Simulation summary

At the optB88-vdW//r²SCAN+rVV10 level, an inhibitor layer of benzenethiol (bound by PhSH → C6H5S* + ½ H2) on Cu (111), bare (1.48 nm² cell) (remark: r2SCAN+rVV10 missed its lab check on layers' densities and losses) shows a reaction energy per newly adsorbed molecule as the surface density rises from 4 to 4.7 molecules/nm² of -1.05 eV.
According to r²SCAN+rVV10, an inhibitor layer of dichlorodimethylsilane (bound by SiMe2Cl2 + H* → SiC2H6Cl* + HCl) on a-SiO2 with an OH site density of 4.1 sites/nm² (1.45 nm² cell) (remark: this method missed its lab check on layers' densities and losses; one patch of a glass that a learned potential made; the slab has a lower form; this layer may not form) has a reaction energy per newly adsorbed molecule as the surface density rises from 0 to 0.7 molecules/nm² of -0.58 eV, a reaction energy per newly adsorbed molecule as the surface density rises from 0.7 to 1.4 molecules/nm² of -0.37 eV, a reaction energy per newly adsorbed molecule as the surface density rises from 1.4 to 2.1 molecules/nm² of -0.26 eV, a reaction energy per newly adsorbed molecule as the surface density rises from 2.1 to 2.8 molecules/nm² of -0.19 eV and a reaction energy per newly adsorbed molecule as the surface density rises from 2.8 to 3.4 molecules/nm² of 0.22 eV.